Calculated properties

K2NaAlAs2 in Ibam; r²SCAN+rVV10; κph,a (300 K, r2SCAN BTE) 2.30 W/mK; r2SCAN lattice thermal conductivity κL in the b direction at 300 K from the phonon Boltzmann equation 1.42 W/mK; κL along c at 300 K (r2SCAN-BTE) 3.45 W/mK; cutoff MFP giving half of the total lattice thermal conductivity at 300 K by the BTE with the r2SCAN meta-GGA 18.4 nm; lattice contribution to the thermal conductivity at 300 K (directional average, single isotope per element, r2SCAN + BTE) 2.40 W/mK; four-phonon scattering rate of heat-carrying phonons normalized to their total rate at 300 K (Boltzmann equation, r2SCAN functional) 10.0 %
Y3SiSe2 in Immm; DFT-r2SCAN; shear elastic modulus 51 GPa; Young's modulus 126 GPa
Ni3CuBe2 in P4/mmm; r²SCAN+rVV10, from the optical spectrum; plasma frequency ωp of the free electrons 5.59 eV
Ca3(BO3)2 in R-3c; r²SCANh (remark: without LO-TO splitting); maximum zone-center phonon frequency (no LO-TO splitting) 1293 cm⁻¹